Task: estimate the ωB97M-V//PBE0-D3(BJ) result for the gas-phase reaction [TaF5]2 → 2 TaF5 (remark: not checked against measurements).
Answer: ΔH_diss(298 K) 109.3 kJ/mol, reaction Gibbs free energy at 298 K and 1 bar 57 kJ/mol, reaction Gibbs free energy at 500 K and 1 bar 19 kJ/mol and reaction Gibbs free energy at 700 K and 1 bar -17 kJ/mol